Computed values

Task: estimate the PBEsol result for Ba2MgF6 [I4/mmm].
Answer: mean atomic volume 14.6 Å3/atom

Task: estimate the r2SCAN result for ThSiTe [Pmma] (spin-paired calculation).
Answer: mean atomic volume 27.4 Å3/atom